Q: What does HSE06 give for B on Al's site next to Hf on Al's site in wurtzite AlN [P63mc] (charge 0, spin 1/2, about C1 symmetry, nucleus: Al with 4 N at 1.85 to 1.90 Å, 3.26 Å from the atom with the most spin) (remark: the isotropic part lacks core polarization)?
A: The ²⁷Al isotropic hyperfine coupling constant is 48.4 MHz and the b(²⁷Al) = (A$_{∥}$ − A$_{iso}$)/2 is 2.41 MHz.